DFT results

Formula & Symmetry & Case & Method & Remark & Result \\
\hline
ordered Hg$_{0.5}$Zn$_{0.5}$S$_{0.75}$Se$_{0.25}$ & Cm, no. 8 & - & vdW-DF-cx & - & average electron effective mass 0.07 m0 \\
AgCdAlTe3 & Cm & Sn substituting for Al, 1 in 6 & HSE06 & - & substitution energy E$_{sub}$ 1.5 eV \\
CsTl2H3F6 & C2/m & - & r2SCAN & doubtful & hole eff. mass (directional harmonic avg.) 2.746 m0 \\
vanadium platinum carbide V$_5$PtC$_2$ & Immm, no. 71 & - & r2SCAN & - & electronic density of states near the Fermi level (within about 0.4 eV) 0.836 states/eV per atom; isotropic shear modulus μ (Hill approximation) 65.33 GPa; VRH Young's modulus 180.6 GPa; VRH Poisson's ratio 0.382; speed of sound (longitudinal, polycrystalline) 6.299 km/s; polycrystalline shear wave velocity 2.755 km/s \\
Mn-Ir-Co compound MnIr$_2$Co & I$\bar{4}$m2, no. 119 & - & r2SCAN & - & magnetic moment per atom 1.0 Bohr magnetons per atom \\
barium zinc nickel oxide Ba$_3$ZnNi$_2$O$_6$ & C2, no. 5 & - & PET-OMat-S+D3(BJ) (machine-learned potential) & - & isotropic shear modulus μ (Hill approximation) 24.98 GPa; VRH Young's modulus 68.21 GPa; highest Gamma-point phonon wavenumber of the calculated cell 605.6 cm^-1; excess enthalpy over a mechanical mixture of P3121 BaZnO$_2$ and P3121 BaNiO$_2$ 2.721 meV atom⁻¹; VRH Poisson's ratio 0.365; speed of sound (longitudinal, polycrystalline) 4.573 km/s \\
ordered Cs$_{0.5}$Rb$_{0.5}$CaBi & P4mm, no. 99 & V$_{Rb}$ (q = 0), supercell of 24 atoms & SOGGA11-X & doubtful & computed HOMO-LUMO gap 1.709 eV \\
Ta-Co-Sn compound Ta$_2$Co$_3$Sn & P6$_3$/mmc, no. 194 & - & HSE06 & - & electronic density of states near the Fermi level (within about 0.4 eV) 0.689 states/eV per atom \\
ZrCl$_2$I$_2$ & P2/c, no. 13 & S$_{Cl}$, 1 of 12 replaced & r²SCAN+D3(BJ) & - & total spin magnetic moment of the cell 1 μ_B; maximum atom-resolved spin moment 0.421 μ_B \\
Zr3RuRh2 & P-3m1 & (10-10) surface, 11.9 Å film & r2SCAN & - & surface formation energy 1.8 J/m2 \\
ScZr$_2$PdCu$_2$Al$_3$ & Amm2, no. 38 & Cd$_{Pd}$, 1 of 4 replaced & r2SCAN & - & unit cell dimension a 4.071 Å; cell parameter along the b axis 11.41 Å; c-axis length 6.634 Å; ⟨d⟩ from the doped site to its 9 NNs 2.761 Å; ΔV$_{atom}$/V$_{atom}$ 1.118 % \\
Fe-Co-Ni compound Fe$_{12}$Co$_3$Ni & Pm$\bar{3}$m, no. 221 & - & EAM (force field) & - & average volume per atom 12 A^3/atom \\
silver copper thallium chloride AgCuTl$_2$Cl$_6$ & I4/mmm, no. 139 & - & PBEsol+DMFT & - & largest paramagnetic-state d-shell local moment at long times 0.010 μ_B; max. d-shell μ$_{inst}$ 0.316 μ_B; quasiparticle mass enhancement 1.001 \\
Ru-Ni-Pt compound RuNi$_2$Pt$_3$ & Amm2, no. 38 & - & SevenNet-0 (machine-learned potential) & - & average volume per atom 14 A^3/atom \\
Zr$_4$SO$_3$H$_4$Br$_4$ & R3m, no. 160 & - & r²SCAN+D3(BJ) & - & ρ$_{calc}$ 4.879 g/cm³; average nearest-neighbor distance ⟨d$_{NN}$⟩ 2.212 Å; unit cell dimension a 6.838 Å; c-axis length 19.38 Å; average nearest-neighbor distance around S (CN = 6) 2.615 Å; average nearest-neighbor distance around O (CN = 6) 2.239 Å \\
Sc3Rh & Pnma & (010) surface, 4.2 Å film & optPBE-vdW & - & vacuum work function 3.0 eV \\
TaW3Mo4 & Immm & (010) surface, 4.5 Å film & PBEsol & - & surface formation energy 3.2 J/m2 \\
Pt8Ni & I4/mmm & (001) surface, 3.9 Å film & PBEsol+DMFT & - & computed E$_g$ 0.0 eV \\
BaPt2GeBi & P21/m & - & PBEsol & - & electronic density of states near the Fermi level (within about 0.2 eV) 0.399 states/eV per atom \\
TaAsO$_5$ & P4/n, no. 85 & - & r2SCAN & - & computed E$_g$ 4.2 eV \\
Sr-Ag-In compound Sr$_2$Ag$_2$In & P4/mbm, no. 127 & - & PBEsol & - & electronic density of states near the Fermi level (within about 0.2 eV) 0.577 states/eV per atom; isotropic shear modulus μ (Hill approximation) 12.33 GPa; VRH Young's modulus 33.39 GPa; C11 44.14 GPa; C12 34.52 GPa; C13 35.60 GPa \\
Sr2CaMgCl8 & Immm & - & rSCAN & doubtful: it includes the strain energy of another functional's geometry & heat of formation -2.6 eV atom⁻¹ \\
ZrS2 & P63mc & Sb substituting for Zr, 1 in 8 & PBEsol & doubtful: the moment doesn't fit the electron count, so bands are partly filled on this k-mesh & total spin magnetic moment of the cell 0.554 μ_B; maximum atom-resolved spin moment 0.081 μ_B \\
Ni-Mn-Fe compound Ni$_4$Mn$_3$Fe & I4/mmm, no. 139 & - & r²SCAN+rVV10 & doubtful: it relaxed to a cell whose proportions differ from the given one's by over 8% & electronic density of states near the Fermi level (within about 0.4 eV) 0.626 states/eV per atom; near-E$_F$ spin polarization -52.21 %; highest Gamma-point phonon wavenumber of the calculated cell 308.3 cm^-1; maximum atom-resolved spin moment 3.826 μ_B; orbital moment of the most magnetic element 0.007 μ_B; excess enthalpy over a mechanical mixture of P4/mmm NiFe and P4/mmm NiMn 46.95 meV atom⁻¹ \\